We ran MVS on Ga6PAs5 in C2 (+2% uniaxial strain along [100]) and found that its electron effective mass m* is 0.34 m_e.
When Sc2VAsO8 in I-4 (-1% uniaxial strain along [001]) is calculated with HSE06, the mean ε_trans is 0.233 %.
We ran r2SCAN on Ag6Ti2HfMg3 in Cmmm and found that its ρ_calc is 7.652 g/cm^3, its mean nearest-neighbour distance is 2.860 Å, its a-axis length is 4.372 Å, its lattice parameter b is 13.10 Å, its lattice constant c is 7.534 Å and its avg. 1NN shell distance (Ag site) is 3.030 Å.
We ran BEEF-vdW on CoFeMn2 in Amm2 (-1% biaxial strain in the (001) plane) and found that its average DOS within approximately ±0.2 eV of the Fermi level is 1.310 states/eV per atom.
We ran r²SCAN+D3(BJ) on C6H3I3 in P2_12_12_1 (at 4.5 GPa) (remark: without LO-TO splitting) and found that its ω_max(Γ) is 3204 1/cm.
We ran optPBE-vdW on C4HN5 in P2_1/c and found that its hole effective mass (harmonic mean over directions) is 5.709 m_e.
When SrAl2O4 in P21 (-1.5% biaxial strain in the (010) plane, other dimensions held) is calculated with TM, the onset energy of strong light absorption (abs. coeff. 10/μm) is 5.754 eV, the spectral reflectance at 589 nm is 7.470 %, the refractive index at a wavelength of 589 nm is 1.752, the Im(ñ) at 589 nm is 0.000, the refractive index at a wavelength of 193 nm is 2.150 and the Im(ñ) at 193 nm is 0.256. As measured, unstrained SrAl2O4 (P21) has a refractive index of 1.663 (at 589 nm, greatest principal value).
We ran r2SCAN on Cu2HfK2S4 in C2/m (remark: doubtful: the gap is so narrow that the bands may be inverted) and found that its hole effective mass (harmonic mean over directions) is 0.765 m_e.